First-principles data

gaseous IrF3Cl, name: chlorotrifluoroiridium / binary-encounter-Bethe (BEB) theory on G0W0 levels//ωB97X-D3(BJ) (remark: not checked against measurements) / total electron-impact ionization cross section Q_ion(12 eV) 0.00275 Å² / total electron-impact ionization cross section Q_ion(15 eV) 0.576 Å² / total electron-impact ionization cross section Q_ion(20 eV) 2.67 Å² / total electron-impact ionization cross section Q_ion(30 eV) 6.31 Å² / total electron-impact ionization cross section Q_ion(50 eV) 9.88 Å² / total electron-impact ionization cross section Q_ion(70 eV) 11.1 Å²
gaseous B(CF3)2, name: bis(trifluoromethyl)boron / binary-encounter-Bethe (BEB) theory on G0W0 levels//ωB97X-D3(BJ) (remark: not checked against measurements) / total electron-impact ionization cross section Q_ion(12 eV) 0.0649 Å² / total electron-impact ionization cross section Q_ion(15 eV) 0.264 Å² / total electron-impact ionization cross section Q_ion(20 eV) 1.46 Å² / total electron-impact ionization cross section Q_ion(30 eV) 4.85 Å² / total electron-impact ionization cross section Q_ion(50 eV) 8.81 Å² / total electron-impact ionization cross section Q_ion(70 eV) 10.5 Å²
gaseous Zr(NCO)4, name: tetrakis(isocyanato)zirconium / binary-encounter-Bethe (BEB) theory on G0W0 levels//ωB97X-D3(BJ) (remark: not checked against measurements) / total electron-impact ionization cross section Q_ion(12 eV) 0.171 Å² / total electron-impact ionization cross section Q_ion(15 eV) 1.78 Å² / total electron-impact ionization cross section Q_ion(20 eV) 5.68 Å² / total electron-impact ionization cross section Q_ion(30 eV) 12.5 Å² / total electron-impact ionization cross section Q_ion(50 eV) 19.1 Å² / total electron-impact ionization cross section Q_ion(70 eV) 21.4 Å²
gaseous PH2Br, name: bromophosphine / binary-encounter-Bethe (BEB) theory on G0W0 levels//ωB97X-D3(BJ) (remark: not checked against measurements) / total electron-impact ionization cross section Q_ion(12 eV) 0.517 Å² / total electron-impact ionization cross section Q_ion(15 eV) 1.93 Å² / total electron-impact ionization cross section Q_ion(20 eV) 4.24 Å² / total electron-impact ionization cross section Q_ion(30 eV) 7.08 Å² / total electron-impact ionization cross section Q_ion(50 eV) 8.84 Å² / total electron-impact ionization cross section Q_ion(70 eV) 8.87 Å²
gaseous CH2FCl, name: chlorofluoromethane / binary-encounter-Bethe (BEB) theory on G0W0 levels//ωB97X-D3(BJ) (remark: not checked against measurements) / total electron-impact ionization cross section Q_ion(12 eV) 0.00981 Å² / total electron-impact ionization cross section Q_ion(15 eV) 0.588 Å² / total electron-impact ionization cross section Q_ion(20 eV) 1.89 Å² / total electron-impact ionization cross section Q_ion(30 eV) 4.12 Å² / total electron-impact ionization cross section Q_ion(50 eV) 6.22 Å² / total electron-impact ionization cross section Q_ion(70 eV) 6.83 Å²
gaseous GaF2I, name: difluoroiodogallium / binary-encounter-Bethe (BEB) theory on G0W0 levels//ωB97X-D3(BJ) (remark: not checked against measurements) / total electron-impact ionization cross section Q_ion(12 eV) 0.284 Å² / total electron-impact ionization cross section Q_ion(15 eV) 1.30 Å² / total electron-impact ionization cross section Q_ion(20 eV) 3.38 Å² / total electron-impact ionization cross section Q_ion(30 eV) 6.27 Å² / total electron-impact ionization cross section Q_ion(50 eV) 8.78 Å² / total electron-impact ionization cross section Q_ion(70 eV) 9.48 Å²
gaseous HNO, name: nitroxyl / binary-encounter-Bethe (BEB) theory on G0W0 levels//ωB97X-D3(BJ) (remark: not checked against measurements) / total electron-impact ionization cross section Q_ion(12 eV) 0.114 Å² / total electron-impact ionization cross section Q_ion(15 eV) 0.341 Å² / total electron-impact ionization cross section Q_ion(20 eV) 0.866 Å² / total electron-impact ionization cross section Q_ion(30 eV) 1.96 Å² / total electron-impact ionization cross section Q_ion(50 eV) 3.09 Å² / total electron-impact ionization cross section Q_ion(70 eV) 3.49 Å²
gaseous NH2Br, name: bromoamine / binary-encounter-Bethe (BEB) theory on G0W0 levels//ωB97X-D3(BJ) (remark: not checked against measurements) / total electron-impact ionization cross section Q_ion(12 eV) 0.395 Å² / total electron-impact ionization cross section Q_ion(15 eV) 1.33 Å² / total electron-impact ionization cross section Q_ion(20 eV) 2.95 Å² / total electron-impact ionization cross section Q_ion(30 eV) 5.09 Å² / total electron-impact ionization cross section Q_ion(50 eV) 6.75 Å² / total electron-impact ionization cross section Q_ion(70 eV) 7.01 Å²
gaseous OsO2F, name: fluorodioxoosmium / binary-encounter-Bethe (BEB) theory on Hartree-Fock orbitals with an ωB97M-V threshold (remark: not checked against measurements; its ionization threshold is unsure) / total electron-impact ionization cross section Q_ion(12 eV) 0.0474 Å²
gaseous Ta(vinyl)Cl4, name: tetrachloro(vinyl)tantalum / binary-encounter-Bethe (BEB) theory on G0W0 levels//ωB97X-D3(BJ) (remark: not checked against measurements) / total electron-impact ionization cross section Q_ion(12 eV) 0.413 Å² / total electron-impact ionization cross section Q_ion(15 eV) 3.33 Å² / total electron-impact ionization cross section Q_ion(20 eV) 9.11 Å² / total electron-impact ionization cross section Q_ion(30 eV) 16.7 Å² / total electron-impact ionization cross section Q_ion(50 eV) 22.4 Å² / total electron-impact ionization cross section Q_ion(70 eV) 23.3 Å²
gaseous ZnFBr, name: bromofluorozinc / binary-encounter-Bethe (BEB) theory on G0W0 levels//ωB97X-D3(BJ) (remark: not checked against measurements) / total electron-impact ionization cross section Q_ion(12 eV) 0.135 Å² / total electron-impact ionization cross section Q_ion(15 eV) 1.02 Å² / total electron-impact ionization cross section Q_ion(20 eV) 2.70 Å² / total electron-impact ionization cross section Q_ion(30 eV) 5.11 Å² / total electron-impact ionization cross section Q_ion(50 eV) 7.21 Å² / total electron-impact ionization cross section Q_ion(70 eV) 7.80 Å²
gaseous LaCl3(py), name: trichloro(pyridine)lanthanum / binary-encounter-Bethe (BEB) theory on G0W0 levels//ωB97X-D3(BJ) (remark: not checked against measurements) / total electron-impact ionization cross section Q_ion(12 eV) 1.20 Å² / total electron-impact ionization cross section Q_ion(15 eV) 5.34 Å² / total electron-impact ionization cross section Q_ion(20 eV) 11.7 Å² / total electron-impact ionization cross section Q_ion(30 eV) 20.5 Å² / total electron-impact ionization cross section Q_ion(50 eV) 27.5 Å² / total electron-impact ionization cross section Q_ion(70 eV) 28.7 Å²
gaseous TaCl4(OEt), name: tetrachloro(ethoxo)tantalum / binary-encounter-Bethe (BEB) theory on G0W0 levels//ωB97X-D3(BJ) (remark: not checked against measurements) / total electron-impact ionization cross section Q_ion(12 eV) 0.369 Å² / total electron-impact ionization cross section Q_ion(15 eV) 3.24 Å² / total electron-impact ionization cross section Q_ion(20 eV) 9.28 Å² / total electron-impact ionization cross section Q_ion(30 eV) 17.5 Å² / total electron-impact ionization cross section Q_ion(50 eV) 24.0 Å² / total electron-impact ionization cross section Q_ion(70 eV) 25.3 Å²
gaseous HfCl3(OSiH3), name: trichloro(siloxo)hafnium / binary-encounter-Bethe (BEB) theory on Hartree-Fock orbitals with an ωB97M-V threshold (remark: not checked against measurements) / total electron-impact ionization cross section Q_ion(12 eV) 0.0756 Å² / total electron-impact ionization cross section Q_ion(15 eV) 1.61 Å²